Computed values

Q: What does r²SCAN give for the (100) surface of Nb8Ir (I4/mmm) (14.5 Å film)?
A: The γ$_{surf}$ is 2.9 J m-2.